Calculated properties

r2SCAN+rVV10 predicts that PbHI3 [P-1, triclinic] has a calculated minimum direct band gap of 2.39 eV and a calculated electronic band gap E_g with SOC included of 1.85 eV. DFT (r2SCAN) gives the (10-2) surface of BaPdF5 [C2/c] (ending in 2 F over BaPdF) an energy of occupied surface states above the valence band maximum of 0.26 eV, an unoccupied surface-state depth (E_c − E_ss) of 0.35 eV and an average surface stress (f_xx + f_yy)/2 (positive in tension) of 0.5 N/m. hybrid DFT (HSE06) gives interstitial O in Ba4Nb2O9 [P63/m] (remark: further charges may be stable) a (2-/0) thermodynamic transition level above the valence band edge of 2.35 eV and a (2-/0) thermodynamic transition level below the conduction band edge of 2.80 eV. r2SCAN with HSE06 band edges predicts that vanadium incorporated on the Li sublattice in Na2Li(NH2)3 [P4_2/m, tetragonal] (host decomposition products as atomic reservoirs) (remark: further charges may be stable) has a formation energy at the VBM for charge state +4 of -2.90 eV, a formation energy at the VBM for charge state +3 of -3.58 eV, a formation energy at the VBM for charge state +2 of -2.82 eV, a formation energy at the VBM for charge state +1 of -0.16 eV and a formation energy at the VBM for charge state 0 of 3.63 eV. DFT (r2SCAN) gives the parkerite-type Rh3Bi2Se2(0 0 1) surface (terminated by 2 Se, with RhBi beneath) a work function Φ of 4.4 eV. DFT (r2SCAN) predicts that a self-localized hole in La2Cu2O2TeS [P4mm, tetragonal] (remark: no self-trapped carrier was found) has an E_trap of 0.00 eV. DFT (r2SCAN) predicts that the (100) surface of Ba5Si3 [P4/ncc] (ending in Ba over Ba and Si) has a work function Φ of 2.1 eV. hybrid DFT (HSE06) gives N incorporated on the Te sublattice (N_Te) in Cu2TiTe3 [C2/m, monoclinic] (4i position, fractional coordinates 0.09, 0, 0.83) a (-/0) thermodynamic transition level above the valence band edge of 0.01 eV and a (-/0) thermodynamic transition level below the conduction band edge of 0.38 eV. r2SCAN+rVV10 predicts that the (010) surface of AlCrSe3 [Cmc21] (ending in Se over Se and Al) has a cleavage energy per unit area of 18.8 meV/Å² and an average surface stress (f_xx + f_yy)/2 (positive in tension) of 0.1 N/m. DFT (r2SCAN) gives Ga at infinite dilution in SrRh2Ge2 [I4/mmm, tetragonal] (remark: it replaces Ge) a heat of solution ΔH_sol at the solubility limit of -0.13 eV and a change in volume on solute incorporation of 1.7 Å³ per solute atom. r2SCAN with HSE06 band edges predicts that Mg vacancy in SrMg2S3 [P-3m1] (remark: further charges may be stable) has a number of unpaired spins in charge state +4 of 0.00, a number of unpaired spins in charge state +2 of 0.00, a number of unpaired spins in charge state -1 of 1 and a number of unpaired spins in charge state -2 of 0.00. r2SCAN+U predicts that the Ba2GdMoO6(0 1 0) surface [C2/m, monoclinic] (O-terminated, with 2 Ba beneath, from the bulk band edges) has an ionization energy of 2.5 eV. r2SCAN with HSE06 band edges predicts that a vacancy on the Bi sublattice (V_Bi) in LuBiO3 [Pnma, orthorhombic] (defect formation energy minimized over growth conditions) (remark: further charges may be stable; From another starting structure this defect rearranged the whole cell, so a lower form exists, its energies are upper limits, and its levels may be wrong) has a formation energy at the VBM for charge state -2 of 5.11 eV and a formation energy at the VBM for charge state -3 of 5.96 eV. r2SCAN with HSE06 band edges predicts that a vacancy on the Ba sublattice (V_Ba) in BaP10 [Cmc2_1, orthorhombic] (remark: further charges may be stable) has a (-/0) thermodynamic transition level above the valence band edge of 0.17 eV, a (-/0) thermodynamic transition level below the conduction band edge of 1.77 eV, a (2-/-) thermodynamic transition level above the valence band edge of 0.37 eV and a (2-/-) thermodynamic transition level below the conduction band edge of 1.57 eV. hybrid DFT (HSE06) predicts that the ordered Mg0.5Zn0.5O(0 1 0) surface [Pmc2_1, orthorhombic] (ZnO-terminated, with MgO beneath, from the bulk band edges) has an ionization energy of 7.5 eV. hybrid DFT (HSE06) predicts that a random solid solution of Zr0.75Hf0.25O2 [Pbca, orthorhombic] has a calculated bandgap energy of 5.5 eV. r2SCAN+rVV10 gives the (10-1) surface of MgSn5Te6 [C2/m] (ending in Te over MgSn5Te4, from the bulk band edges) an EA of 3.8 eV. hybrid DFT (HSE06) gives AlHS [Pnnm] a calculated monolayer bandgap E_g of 4.94 eV. DFT (r2SCAN) predicts that the B11 ZrAg(1 0 0) surface (ZrAg-terminated, with ZrAg beneath) has a γ_surf of 1.8 J/m^2. DFT (r2SCAN) gives the (010) surface of YMoB4 [Pbam] (ending in B over B and Y) a Δz of surface B (positive away from the slab center) of -0.18 Å. DFT (r2SCAN) predicts that the AgOF(0 0 1) surface [P-1, triclinic] (terminated by half a plane of O, with half a plane of O and Ag beneath) has an average surface stress (f_xx + f_yy)/2 (positive in tension) of 0.6 N/m. r2SCAN+U+rVV10 predicts that a (1 1 -1) slab of iron diiodide (FeI2) [C2/m, monoclinic] (I-terminated, with Fe beneath, from the bulk band edges) has an ionization energy of 6.4 eV. hybrid DFT (HSE06) gives interstitial Te in Mg3TeSe2 [Cc] a (0/2+) thermodynamic transition level above the valence band edge of 1.02 eV, a (0/2+) thermodynamic transition level below the conduction band edge of 2.23 eV, a (2-/0) thermodynamic transition level above the valence band edge of 2.90 eV and a (2-/0) thermodynamic transition level below the conduction band edge of 0.34 eV. DFT (r2SCAN) predicts that a (1 1 0) slab of digallium trisulfide (Ga2S3) [Imm2, orthorhombic] (S-terminated, with Ga beneath) has a γ_surf of 0.5 J/m^2. hybrid DFT (HSE06) gives a vacancy on the O sublattice (v_O) in vanadium trifluoride oxide (VOF3) [P2_1/c, monoclinic] (remark: further charges may be stable) a (+/2+) thermodynamic transition level above the valence band edge of 0.55 eV, a (+/2+) thermodynamic transition level below the conduction band edge of 4.85 eV, a (0/+) thermodynamic transition level above the valence band edge of 3.36 eV and a (0/+) thermodynamic transition level below the conduction band edge of 2.04 eV. r2SCAN+rVV10 predicts that the 2H-tantalum(IV) selenide(0001) surface [P6_3/mmc, hexagonal] (Se-terminated, with Ta beneath, from the bulk band edges) has an EA of 5.5 eV. r2SCAN with HSE06 band edges gives Sm on Al's site in Al2GeO4F2 [Pnma] (remark: 4f levels left out) a (0/+) thermodynamic transition level above the valence band edge of 1.27 eV, a (0/+) thermodynamic transition level below the conduction band edge of 5.20 eV, a (2-/0) thermodynamic transition level above the valence band edge of 6.18 eV and a (2-/0) thermodynamic transition level below the conduction band edge of 0.29 eV. r2SCAN with HSE06 band edges gives Li incorporated on the Sr sublattice (Li_Sr) in Sr2O(CN2) [R-3m, rhombohedral] (remark: further charges may be stable) a (-/0) thermodynamic transition level above the valence band edge of 0.93 eV and a (-/0) thermodynamic transition level below the conduction band edge of 3.99 eV. DFT (r2SCAN) predicts that the ordered Fe3Ga0.5Al0.5(1 1 2) surface [P4/mmm, tetragonal] (Fe6GaAl-terminated, with Fe6GaAl beneath) has an average surface stress (f_xx + f_yy)/2 (positive in tension) of 2.0 N/m. r2SCAN+U predicts that a (0 0 1) slab of calcium manganese oxide (CaMnO3) [Pnma, orthorhombic] (terminated by 2 O, with O beneath, from the bulk band edges) has an EA of 5.1 eV. DFT (r2SCAN) predicts that the (010) surface of FeGaAl [Pmmm] (ending in FeAl over Ga and, on the other side, ending in Ga over FeAl) has a mean surface excess energy per unit area of 1.56 J/m^2 and a half the trace of the mean surface stress tensor (tensile positive) of 0.9 N/m. r2SCAN+rVV10 gives EuGa2I6 [R3] a distance to the convex hull of 0.0 meV per atom, an atomisation energy per atom of 2.88 eV atom⁻¹, a D_calc of 4.75 g/cm³ and a ΔH_f (incl. SOC) of -0.955 eV atom⁻¹.